Simulation summary

crystal, case, theory, remark, out-of-plane polar cation-anion offset in cation plane 1 [Å], out-of-plane polar cation-anion offset in cation plane 2 [Å], out-of-plane polar cation-anion offset in cation plane 3 [Å], out-of-plane polar cation-anion offset in cation plane 4 [Å], out-of-plane polar cation-anion offset in cation plane 5 [Å], out-of-plane polar cation-anion offset in cation plane 6 [Å]
ferroelectric o-phase (Pca21) Hf0.5Zr0.5O2 (111) layer between two grounded Ru (0001) contacts, "6 cation planes thick, ordered alloy, hcp Ru strained to fit the film, abrupt single-domain model, polarization counted from cubic fluorite, with 1 O added for each outermost cation at its top interface, polarized away from the top interface, planes counted from the interface that the polarization points away from", r²SCAN+rVV10, not checked against measurements, 0.22, 0.12, 0.14, 0.14, 0.14, 0.18
a shorted capacitor of tetragonal (P4mm) PbTiO3 (001) between SrO-ended SrRuO3(001) electrodes, "17 cation planes thick, ending in TiO2, cubic perovskite SrRuO3 strained to fit the film, abrupt single-domain model, with Al in place of all the outermost cations at its top interface, polarized toward the top interface, reached by spontaneous reversal from the opposite polarity, planes counted from the interface that the polarization points away from", r²SCAN+rVV10, not checked against measurements, 0.31, 0.36, 0.29, 0.37, 0.29, 0.37
metal-ferroelectric-metal stack of (001)-oriented P4mm PbTiO3 and Pt(001) electrodes at zero bias, "17 cation planes thick, ending in PbO, fcc Pt strained to fit the film, abrupt single-domain model, with La in place of all the outermost cations at its top interface, polarized toward the top interface, planes counted from the interface that the polarization points away from", r²SCAN+rVV10, not checked against measurements, 0.34, 0.18, 0.26, 0.21, 0.26, 0.21
wurtzite Al0.67Sc0.33N(0001) film sandwiched between two Pt(111) electrodes under short-circuit boundary conditions, "8 cation layers, cation-ordered alloy with the minority species in zigzag chains, face-centered cubic Pt strained into lattice match with the film, sharp-interface monodomain model, layers indexed from the interface at the tail of P", r²SCAN+rVV10, not checked against measurements, 0.45, 0.52, 0.52, 0.51, 0.51, 0.51